Compound & Space group & Functional & Elastic shear modulus [GPa] & Young's modulus [GPa] & Poisson's coefficient ν & Mass per unit volume [g/cc] & Bulk modulus [GPa] & Universal anisotropy index (5G_V/G$_R$ + K$_V$/K$_R$ − 6) & expt. \\
\hline
Cu$_4$O(PO$_4$)$_2$ & Pnma, orthorhombic & r2SCAN & 44.1 & 117 & 0.32 & 4.49 & 102 & 1.7 & - \\
cubic perovskite BaRuO$_3$ & Pm$\bar{3}$m, cubic & r2SCAN & 98.6 & 248 & 0.26 & 7.32 & 172 & 0.02 & - \\
AgTe$_5$ & Cmcm, orthorhombic & r2SCAN+rVV10 & 13.1 & 36.4 & 0.38 & 7.03 & 51.0 & 2.7 & - \\
Sc$_6$TeO$_{12}$ & R$\bar{3}$, rhombohedral & r2SCAN & 85.0 & 220 & 0.29 & 4.53 & 178 & 0.50 & - \\
SrCa$_2$Zn$_2$ & P4/mbm, tetragonal & r2SCAN & 13.1 & 33.9 & 0.29 & 3.25 & 26.9 & 1.5 & - \\
CaMgSn$_6$ & P4/mmm, tetragonal & r2SCAN & 13.9 & 38.1 & 0.37 & 6.17 & 49.5 & 0.26 & - \\
Y$_5$Al$_2$As & I4/mcm, tetragonal & r2SCAN & 28.8 & 74.0 & 0.28 & 4.65 & 56.9 & 2.2 & - \\
ordered Rb$_{0.875}$Na$_{0.125}$Si & Pa$\bar{3}$, cubic & r2SCAN & 7.8 & 20.2 & 0.29 & 2.51 & 16.0 & 0.00 & - \\
NiIr$_2$Ga$_3$ & P4/mmm, tetragonal & r2SCAN & 67.7 & 184 & 0.36 & 13.6 & 218 & 0.99 & - \\
AlP$_3$O$_9$ & Cc, monoclinic & r2SCAN & 65.0 & 152 & 0.17 & 2.88 & 74.5 & 0.25 & AlP3O9 (tetragonal): density 2.78 g/cm³ \\
YbAgBi & P6$_3$mc, hexagonal & r2SCAN+rVV10 & 24.1 & 63.4 & 0.31 & 10.7 & 54.9 & 0.79 & - \\
Sr$_2$CoAuN & P4/mmm, tetragonal & r2SCAN & 37.3 & 95.0 & 0.27 & 7.09 & 66.9 & 1.4 & - \\
Hg$_2$TeBr$_3$ & P2$_1$/c, monoclinic & r2SCAN+rVV10 & 8.3 & 22.1 & 0.33 & 6.92 & 20.1 & 0.72 & - \\
Y$_5$Sn$_2$Sb$_2$ & Cmce, orthorhombic & r2SCAN+rVV10 & 34.4 & 88.0 & 0.28 & 6.07 & 65.6 & 0.97 & - \\
SrNiCuSi & P6$_3$mc, hexagonal & r2SCAN & 38.1 & 98.5 & 0.29 & 5.23 & 75.9 & 2.5 & - \\
Sr$_3$InAlSn$_2$ & Imm2, orthorhombic & r2SCAN & 26.4 & 64.3 & 0.22 & 4.62 & 37.3 & 0.27 & - \\